Computed values

TiMoAl6 [P4/mmm] was studied in r2SCAN with spin-orbit coupling, where its E_inv (r2SCAN, negative for inverted bands) equals -1.97 eV.
Within r2SCAN with spin-orbit coupling, rock-salt ScAs [Fm3̄m] is found to have an E_inv (r2SCAN, negative for inverted bands) of 0.24 eV.
Within r2SCAN with spin-orbit coupling, chalcopyrite AgGaTe₂ is found to have an E_inv (r2SCAN, negative for inverted bands) of 0.62 eV.
alpha-Ta₂C was studied in r2SCAN with spin-orbit coupling, where its E_inv (r2SCAN, negative for inverted bands) equals -2.17 eV.